First-principles data

the gas-phase reaction MoOCl3 → MoCl3 + O was studied in ωB97M-V//PBE0-D3(BJ) (remark: not checked against measurements), where its molar enthalpy of reaction at 298 K equals 565.7 kJ/mol.

the gas-phase reaction Al(CH3)F2 → AlF + CH3F was studied in r2SCAN-D4//PBE0-D3(BJ) (remark: not checked against measurements), where its molar enthalpy of reaction at 298 K equals 354.8 kJ/mol.

Within r2SCAN-D4//PBE0-D3(BJ), the gas-phase reaction In(OEt) → InH + MeCHO (remark: not checked against measurements) is found to have a reaction enthalpy change, ΔH_rxn (298 K) of 169.9 kJ/mol.

the gas-phase reaction As(OtBu)3 + NH3 → As(NH2)(OtBu)2 + tBuOH was studied in CCSD(T)//PBE0-D3(BJ) (remark: not checked against measurements), where its reaction enthalpy change, ΔH_rxn (298 K) equals 28.1 kJ/mol.

the gas-phase reaction ZrCpCl3 → ZrCl3 + Cp was studied in PBE0-D3(BJ) (remark: not checked against measurements), where its molar enthalpy of reaction at 298 K equals 408.2 kJ/mol and its ΔS_rxn (298 K, 1 bar) equals 185 J/(mol K).

the gas-phase reaction CrO2(OiPr)2 → CrO2(OH)(OiPr) + propene was studied in ωB97M-V//PBE0-D3(BJ) (remark: not checked against measurements), where its reaction enthalpy change, ΔH_rxn (298 K) equals 78.0 kJ/mol, its reaction Gibbs free energy at 298 K and 1 bar equals 22 kJ/mol, its reaction Gibbs free energy at 500 K and 1 bar equals -19 kJ/mol and its reaction Gibbs free energy at 700 K and 1 bar equals -59 kJ/mol.

Within rev-vdW-DF2//PBE0-D3(BJ), the gas-phase reaction Rh(EtCp)(cod) → Rh(CH3)(cod) + cyclo[C(CH2)CHCHCHCH] (cod: 1,5-cyclooctadiene) (remark: not checked against measurements) is found to have a molar enthalpy of reaction at 298 K of 292.9 kJ/mol.

Within ωB97M-V//PBE0-D3(BJ), the gas-phase reaction In(NEt2)3 → In(NHEt)(NEt2)2 + C2H4 (remark: not checked against measurements) is found to have a reaction enthalpy change, ΔH_rxn (298 K) of 77.4 kJ/mol, a reaction Gibbs free energy at 298 K and 1 bar of 27 kJ/mol, a reaction Gibbs free energy at 500 K and 1 bar of -8 kJ/mol and a reaction Gibbs free energy at 700 K and 1 bar of -44 kJ/mol.

Within PBE0-D3(BJ), the gas-phase reaction GeH3(NEtMe) → GeH3(NHMe) + C2H4 (remark: not checked against measurements) is found to have a reaction enthalpy change, ΔH_rxn (298 K) of 90.4 kJ/mol and a ΔS_rxn at 298 K and 1 bar of 163 J/(mol K).

Within PBE0-D3(BJ)//ωB97X-D3(BJ), the gas-phase ligand exchange ScCp2Cl + BH3 → ScHCp2 + BH2Cl (remark: not checked against measurements) is found to have an enthalpy change from reactants to products at 298 K of 114.1 kJ/mol.

Within CCSD(T)//ωB97X-D3(BJ), the gas-phase formation of RuHCl(CO)3 and AlH2Cl from RuCl2(CO)3 and AlH3 via ligand exchange (remark: not checked against measurements) is found to have an enthalpy change from reactants to products at 298 K of -157.0 kJ/mol.

Within ωB97M-V//PBE0-D3(BJ), the gas-phase reaction SnH3(tBu) → SnH2 + isobutane (remark: not checked against measurements) is found to have a reaction enthalpy change, ΔH_rxn (298 K) of 48.5 kJ/mol, a reaction Gibbs free energy at 298 K and 1 bar of 2 kJ/mol, a reaction Gibbs free energy at 500 K and 1 bar of -29 kJ/mol and a reaction Gibbs free energy at 700 K and 1 bar of -58 kJ/mol.

Within PBE0-D3(BJ)//ωB97X-D3(BJ), the gas-phase protolysis Cu(acac)2 + HI → Cu(acac)I + Hacac (Hacac: acetylacetone (enol), acac: acetylacetonate) (remark: the same calculation in ωB97M-V missed its lab check on transition metals' reaction enthalpies) is found to have an enthalpy change from reactants to products at 298 K of -19.9 kJ/mol.

Within ωB97M(2)//PBE0-D3(BJ), the gas-phase reaction InH2(OEt) → InH3 + MeCHO (remark: not checked against measurements) is found to have a reaction enthalpy change, ΔH_rxn (298 K) of 100.5 kJ/mol.

the gas-phase reaction Hf(CH3)2Cp2 + cyclo[CH2SiH2CH2SiH2] → Hf(CH2SiH2CH2SiH2(cyclo[CHCHCHCHCH]))(CH3)2Cp (second reactant: a molecular model of a carbosilane ring of two Si; surface modeled: a low-k organosilicate) was studied in r2SCAN-D4//ωB97X-D3(BJ) (remark: not checked against measurements), where its enthalpy change from reactants to products at 298 K equals 70.9 kJ/mol.

the gas-phase reaction Ga(dmap) + H2O → Ga(OH) + Hdmap (dmap: 1-dimethylamino-2-propoxo) was studied in CCSD(T)//PBE0-D3(BJ) (remark: not checked against measurements), where its reaction enthalpy change, ΔH_rxn (298 K) equals 34.8 kJ/mol.